| Crystal | Symmetry | Functional | Bulk modulus [GPa] |
|---|---|---|---|
| intermetallic HfSc5Ru4Ni2 | I4/mmm | PBEsol | 152 |
| intermetallic Pt3Ni4 | R3m | PET-OMat-S (machine-learned potential) | 215 |
| intermetallic Rh4PdGa5 | P4/mmm | PET-OMat-S (machine-learned potential) | 164 |
| Au4In5Sn3 | R3m | PBEsol | 74 |
| intermetallic MgRh2 | Fd-3m | MACE-MPA-0 (machine-learned potential) | 133 |
| Zr4PdAu | P4/mmm | r²SCAN | 129 |
| intermetallic TaTiNb2Zn12 | I4/mmm | SevenNet-0 (machine-learned potential) | 121 |
| titanium vanadium molybdenum nitride (TiVMo2N4) | P-6m2 | PET-OMat-S (machine-learned potential) | 328 |